Simulation summary

Within RPBE, Ge dangling bond back-bonded to two Ge and one O near the GeO₂/Ge(001) interface (0.9 Å into the Ge from interface 1, total charge 0, reaction: Ge-H + HCl → Ge-Cl + H2) (remark: one path at one site in one model; not checked against measurements) is found to have a reaction energy at infinite separation of reactants and products of 0.63 eV.
Within transition-state theory on ωB97M-V//r2SCAN+rVV10 with a CCSD(T) cluster correction, the ligand transfer F* + SOCl2 → Cl* + SOFCl, which hands Cl to a top Si atom (originally bonded to 3 N and 1 F) on (0001) face of beta-Si₃N₄ bearing 6.0 fluorine atoms and 6.0 NH per square nanometer (lateral cell area of 1.50 nm²) (remark: r2SCAN+rVV10 missed its lab check on barriers; a lower path may exist) is found to have a common logarithm of the reaction frequency per free site in s⁻¹ at 150 °C, gas supplied at 1 Torr of -30.9, a common logarithm of the reaction frequency per free site in s⁻¹ at 250 °C, gas supplied at 1 Torr of -24.8, a common logarithm of the reaction frequency per free site in s⁻¹ at 350 °C, gas supplied at 1 Torr of -20.7, a log10 of the unimolecular rate constant in s⁻¹ at 150 °C, adsorbed state to transition state of -24.6, a log10 of the unimolecular rate constant in s⁻¹ at 250 °C, adsorbed state to transition state of -17.6 and a log10 of the unimolecular rate constant in s⁻¹ at 350 °C, adsorbed state to transition state of -12.9.
Within ωB97M-V/SMD//B3LYP-D4, the aqueous Sn(OH)₃-OSn(OH)₃ + H₃PO₄ reaction (Sn–O cleavage, SnO₂ cluster model) (2 additional explicit water molecules, 1 M etchant, pathway in which the metal first binds the incoming group) (remark: this method missed its lab check; the change with temperature is unreliable; rough, as its top isn't a saddle; the metal has fewer neighbors than in many solids, so may react far more easily than its film; the metal may hold too few waters; ωB97M-V's barriers on metals are below measured ones; forms with a further bridge, which can be much lower, were left out) is found to have a Gibbs free energy of activation ΔG‡ at 80 °C for the greatest climb from the reactants or any previously reached minimum of 51.8 kJ mol⁻¹, a log10 k (Eyring, per bond, k in s⁻¹, 80 °C, 1 M etchant) of 5.2, a Gibbs free energy of activation ΔG‡ at 160 °C for the greatest climb from the reactants or any previously reached minimum of 51.7 kJ mol⁻¹ and a log10 k (Eyring, per bond, k in s⁻¹, 160 °C, 1 M etchant) of 6.7.
the first transition state for oxidising the Si-Si bond of the cluster Si(SiH₃)F₂-SiH₃ (modelling silicon) with H₂O₂ in water (4 further explicit waters, etchant at 1 mol/L, multistep oxidation; at this point: Si-O forms and H transfer) was studied in ωB97M-V/SMD//B3LYP-D4, where its Wiberg bond index of the Si–Si bond to the leaving group equals 0.91, its central Si atomic charge (IAO) equals 1.16 e, its intrinsic atomic orbital (IAO) charge of the departing silicon equals 0.31 e and its WBI(Si–O, forming) equals 0.37.
Within GGA-PBEsol, Ti_4 cluster supported on a WS₂ monolayer (putative global minimum, unreacted with the surface) (remark: the same calculation in r2SCAN+rVV10 missed its lab check; the intact adatom is only metastable) is found to have an energy gain per atom on clustering of isolated adatoms (positive if clustering is favourable) of 1.57 eV.
A C atom (in C6H5CoO; bonded to H, 2 C and Co, and to Cu of the surface; one of 2 alike) of the adsorbed product of the step CoCp(CO)2 → Co(C5H5)(CO)* + CO* on adsorbate-free Cu(110) (adsorbate coverage of 0.93 per nm²) was studied in r2SCAN on r2SCAN+rVV10 geometries (remark: the product may have lower forms), where its ground-state QTAIM charge of C equals -0.24 e, its net Bader charge of the core-ionized carbon atom, core-hole charge included equals -1.25 e and its Bader electron gain ΔN of the adsorbate in response to core ionization (overestimates the transferred charge) equals 0.76.
An O atom (bonded to 4 Zn; to 3 Zn without the defect; 3.29 Å from the defect) at an O vacancy with one H 3.9 Å away (charge -1; as H on metal; the missing O was bonded to 4 Zn; the metals nearest to the vacant site are Zn at 1.6 Å, Zn at 1.8 Å, Zn at 1.9 Å, Zn at 2.1 Å and Zn at 2.9 Å) in amorphous Ga-Zn oxide (Ga:Zn = 1:2) was studied in LAK on r2SCAN geometries (remark: such values missed their lab check; a learned potential made the glass; it may ionize in a larger cell; metals trap two of the electrons, and in HSE06 such forms are almost never as stable as charge +1), where its nuclear quadrupole coupling constant C_Q of ¹⁷O equals -2.53 MHz.
The removal of one surface atom as SiCl(g) on Cl/Si(111), coverage 3.9 Cl nm⁻², adsorbed on the clean 2×2 adatom/rest-atom reconstruction (lateral cell area of 1.53 nm²) was studied in RPBE//r2SCAN+rVV10 (remark: not checked against measurements; an upper bound), where its removal energy of the most easily removed site found, with surface species providing any ligands equals 3.92 eV.
Within RPBE on r2SCAN geometries, an K atom inserted into amorphous Ru₄₆W₂₈N₂₆ (starting positions at the largest voids, after relaxation, mean over sites) (remark: the same calculation in r2SCAN missed its lab check; a learned potential made the glass; single hops understate the barrier to diffusion) is found to have an activation energy of the lowest-barrier elementary jump of 2.99 eV and a dissolution energy at the saddle point of the lowest-barrier hop, relative to bulk K of 4.60 eV.
Within r2SCAN molecular dynamics, the recoil ejection of S from the surface of reconstructed bare monoclinic HfO₂(001) with O then replaced by S at 2.8 per nm² (T = 0 K, cell area A = 1.06 nm², E_recoil = 8.662 eV, outward and ⊥ surface, outermost S bound to 2 substrate Hf atoms, single trajectory) is found to have a maximum attractive force on the departing S atom of 4.14 eV/Å, a vertical distance risen by S at the point of strongest force of 1.16 angstrom, a polar angle of the outgoing velocity as the S comes free of 12 °, a surface-parallel component of the S kinetic energy at escape of 0.03 eV, a slab KE as S clears the surface of 0.21 eV and a max. displacement in the slab as the S gets clear of 0.19 angstrom.
The reaction O-H* + La(iPrCp)3 → O-La(iPrCp)2* + iPrCpH (first ligand exchange) on hydroxylated hexagonal La₂O₃(0001) surface with 10.0 OH/nm² (1.20 nm² slab cell) was studied in r2SCAN+rVV10, where its La-O bond length of the newly formed bond in the product equals 2.45 angstrom.
Within HSE, interstitial Li next to Al at the Si position (Liᵢ–Al(Si)) in alpha-quartz silicon dioxide (P3₂21, #154) (ground-state configuration in each charge state) (remark: not checked against measurements) is found to have a (+1/0) charge transition level above the VBM of 0.28 eV, a shift per unit pressure of the (+1/0) defect level measured from the valence band edge, ET − EV of 9 meV/GPa and a linear pressure coefficient of E_CBM − ε(+1/0) of 96 meV/GPa.
the gas-phase dissociation BMe2(dmp) → BMe2 + dmp (dmp: 3-dimethylaminopropyl) was studied in CCSD(T)//ωB97X-D3(BJ) (remark: not checked against measurements), where its D_0 equals 5.02 eV.
thermal ALD of W on W(110) from W(CO)6, then O2, then NH3 (doses: 10 Pa for 2 s then 100 Pa for 10 s then 100 Pa for 10 s, with 5 s purges) was studied in a mean-field microkinetic model on r2SCAN+rVV10//rev-vdW-DF2 (worse than guessing on published processes) (remark: this model missed its lab check; the model has no sink for the precursor's carbon, so any that stays limits growth; saturation is unsure, as dense layers rebuild the surface; no growth of W, with solid W17O47 favoured; that may be false, as this functional puts deposition too far uphill), where its net W loading per cycle at T = 100 °C equals 0.00 atoms/nm².
Within r²SCAN, vacancy-mediated migration of La in titanium monosilicide (Pnma, #62) (on the Si site, paired with a V_Si, axes b < c < a) (remark: not checked against measurements; the host rearranges differently round the pair and the lone vacancy; in the lowest pair an atom of Ti has filled the Si vacancy and left its own site empty) is found to have a binding energy of the solute–vacancy pair (positive values mean binding) of 2.26 eV.
An ordered monolayer of the phosphonic acid C18H39O3P (R-PO(OH)2 → RPO3H* + ½ H2, R = octadecyl) on bare Rh(111) substrate (coverage 3.22 molecules nm⁻², 1 per surface cell) was studied in rev-vdW-DF2 (remark: this kind of calculation missed its lab check; such tilts were far too large), where its tail tilt angle θ from the surface normal equals 55 °.
Within PBEsol on HSE06 geometries, Mg on Al's site in θ-Al2O3 (C2/m) (charge +1, spin 1, on the Al site with 6 O at a mean 1.93 Å, about Cs symmetry, nucleus: O with 3 Al at 1.77 to 1.90 Å, 3.06 Å from the atom with the most spin) is found to have a ¹⁷O A_iso of -2.04 MHz, an axial component of the ¹⁷O hyperfine tensor, (A∥ − A_iso)/2 of -4.22 MHz, a CQ(¹⁷O) of 1.78 MHz and a net spin within the atom's Voronoi cell of 0.056 electrons.
Within r2SCAN+rVV10, monoclinic (P21/c) ZrO2 with Ga on 9.38% of the cation sites and V on 9.38% of the cation sites (stress-free, one quasi-random Zr26Ga3V3O64 cell) (remark: not checked against measurements) is found to have a B_VRH of 189 GPa and a polycrystalline shear modulus in the Hill approximation of 77 GPa.
an interfacial N dangling bond backed by two Si and one Al, with F added, in Si₃N₄ on the polar faces of Al₀.₂₅Ga₀.₇₅N (d = 1.1 Å into a-Si₃N₄ from the metal-polar (0001) Al₀.₂₅Ga₀.₇₅N interface (#1)) was studied in r²SCAN (remark: one site in one model; shallow levels aren't counted; a lower structure may be missing; the passivant doesn't stay bonded at the defect; the defect moves or rebonds away from this site; a nearby site is lower; a lower state of another sort isn't counted), where its stable charge state at the VBM of Al₀.₂₅Ga₀.₇₅N equals 0.00 e and its stable charge state at the CBM of Al₀.₂₅Ga₀.₇₅N equals -2 e.
Within DD-r2SCAN, Y at the Zr position next to Ta at the Zr position (Y(Zr)–Ta(Zr)) in monoclinic zirconium oxide (P2₁/c, #14) (ground-state configuration in each charge state) (remark: the supercell may bias an open shell's anisotropy; not checked against measurements) is found to have a sensitivity of the defect formation energy to biaxial tensile strain in the (001) plane, charge state +1, electron chemical potential at the VBM of -39 meV/% and a dE^f/dε under [100] uniaxial tension, charge state +1, EF = EV of 1 meV/%.
Within r2SCAN with semicore states, a Zn atom (bonded to 5 O at 2.00 to 2.07 Å) in amorphous phase of In-Ga-Zn-O with 10:1:1 cation stoichiometry (defect-free, melt-quenched sample 5) (remark: such values missed their lab check; a learned potential made the glass) is found to have a C_Q(⁶⁷Zn) of 13.5 MHz.
Within HISS, a regular Si-Si bond with added N near the interface of SiO2 on Si(001) (model 3) (1.6 Å into the Si from interface 1) (remark: one site in one model; shallow levels aren't counted; the defect moves or rebonds away from this site; its rebonding leaves an atom further out short of a bond) is found to have a thermodynamically stable charge state with the Fermi level at the Si valence band maximum of 1 e and a defect charge state with the Fermi level at the Si conduction band edge of -1 e.
Within optB88-vdW//rev-vdW-DF2, SiH₃N(CH₃)₂ adsorbed on Br-precovered (7.9 nm⁻²) Si-terminated TaSi₂(10-12) (simulation cell of 1.53 nm² in the surface plane) (remark: the layer has a lower arrangement that the search missed; may include a further rebuilding of the surface; a rough estimate, and no saddle; the path's top lies elsewhere) is found to have a penetration barrier through the adlayer, relative to the gas-phase molecule of 1.04 eV.
As on Al's site at the As core of the 30° Shockley partial in aluminum arsenide (F-43m, #216) (Burgers vector 1/6⟨112⟩, line along ⟨110⟩, glide plane (111), core structure: glide set, with its core atoms paired along the line, one defect per 16.1 Å of line) was studied in r²SCAN, where its d_min(As–X) in bulk, X = any neighboring atom, charge state +1 equals 2.55 angstrom, its Löwdin charge of As in the bulk, charge state +1 equals 0.25 e and its Hirshfeld moment on the As atom in the bulk crystal (q = +1) equals 0.07 μB.
oxygen interstitial near the heterointerface of an amorphous HfO₂ film on amorphous In₃GaZn₂O₈ (0.8 Å into the amorphous HfO2 from interface 2, bonded to 3 Hf + 1 Zn at charge 0, bonded to 3 Hf + 1 Zn at charge -2, Fermi level at the VBM of amorphous In3GaZn2O8, against O2 molecules) was studied in r²SCAN (remark: one site in one model; not checked against measurements), where its defect formation energy E_f for q = 0 equals 0.71 eV, its defect formation energy E_f for q = -1 equals 1.76 eV and its defect formation energy E_f for q = -2 equals 2.64 eV.
anion-doped polar o-Hf₀.₅Zr₀.₅O₂ with 3.12% of the anion sites occupied by N and 1.56% of the O sites vacant as charge compensation (ε_biax = -2%, (001) film, one Hf₁₆Zr₁₆O₆₁N₂ SQS, monodomain, axes: 1 long, 3 along P (P = 0 in fluorite)) was studied in GGA-PBEsol (remark: not checked against measurements), where its stiffness coefficient C11 equals 439 GPa, its stiffness coefficient C22 equals 392 GPa, its stiffness coefficient C33 equals 418 GPa, its stiffness coefficient C23 equals 153 GPa, its stiffness coefficient C13 equals 142 GPa and its stiffness coefficient C12 equals 198 GPa.
A Si atom (bonded to 4 O at 1.56 to 1.76 Å; 3.8 Å from the defect's centre; 0.3 Å into the amorphous Al2O3 from the interface) at an O vacancy with added 2 H (charge +4; 2.4 Å into the amorphous Al2O3 from the interface) in a stack of amorphous Al2O3 on amorphous SiO2 was studied in HSE06 ΔSCF (remark: atoms' shifts narrowly missed their lab check; one small model of the interface; includes a wider rearrangement of the stack; an unsure alignment; atoms move off their sites; the passivant doesn't stay bonded at the defect; the frozen core made Si's shifts 12% too large in test molecules; includes this model's interface dipole), where its Si 2p chemical shift from the average binding energy in the bulk-like region of the amorphous SiO₂ in the absence of the defect equals 1.67 eV.
a free-standing (-111) film of 6 cation layers cut from monoclinic (P21/c) Hf0.5Zr0.5O2 (Hf and Zr in alternate planes, bare, doped with 1 Be for Hf and 1 O vacancy per 44 Å² cell, dopants in the outermost cation layer) was studied in one-shot HSE06 on r2SCAN+rVV10 orbitals and geometries (remark: not checked against measurements), where its solution energy per beryllium atom from wurtzite BeO, releasing monoclinic HfO₂ equals 1.000 eV per Be.
Within r²SCAN, substitutional In on an Al site near the amorphous Al₂O₃/amorphous InGa₃Zn₂O₈ interface (0.9 Å into the amorphous Al2O3 from interface 1, at a site bonded to 6 O, Fermi level at the VBM of amorphous InGa3Zn2O8, against tetragonal In and fcc Al) (remark: one site in one model; not checked against measurements) is found to have a defect formation energy E_f for q = 0 of 3.78 eV.
Sc on Al's site next to a vacancy of N in wurtzite AlN (P63mc) (charge -2, spin 1/2, about C1 symmetry, nucleus: Al with 3 N at 1.95 to 1.98 Å, 2.77 Å from the atom with the most spin) was studied in DD-PBE0 on HSE06 geometries (remark: the isotropic part lacks core polarization), where its isotropic hyperfine parameter a for ²⁷Al equals 331 MHz and its ²⁷Al dipolar hyperfine coupling b (A∥ = a_iso + 2b) equals 18.2 MHz.
Within optB88-vdW//rev-vdW-DF2, an adlayer of MeCp on Al-terminated D023-ZrAl3(110) (simulation cell of 2.45 nm² in the surface plane) (remark: not checked against measurements) is found to have a mean formation energy per adsorbate at 2.9 per nm², against CH₄(g) and H₂(g) of 5.38 eV, a mean formation energy per adsorbate at 4.1 per nm², against CH₄(g) and H₂(g) of 5.61 eV and a mean formation energy per adsorbate at 4.5 per nm², against CH₄(g) and H₂(g) of 5.88 eV.
Within r2SCAN ΔSCF on r2SCAN+rVV10 geometries, a surface Zn atom (bonded to 2 F and O, and to O of the adsorbate; 0.2 Å below the adsorbate-free surface's top heavy atom) beside intact adsorbed iPrOH on ZnO(10-10) (wurtzite), fluorinated, 11.9 F per square nanometre (adsorbate coverage of 0.75 per nm²) (remark: its lab check passed, but had no case like this; the surface is metastable, as it has a lower form; a bond of the surface opens) is found to have a Zn 2p3/2 binding energy shift relative to the substrate peak of 0.82 eV, a Zn 2p3/2 CLS in the initial-state approximation, relative to the substrate peak of -0.09 eV and a screening component of the substrate-referenced zinc 2p3/2 binding-energy shift of 0.91 eV.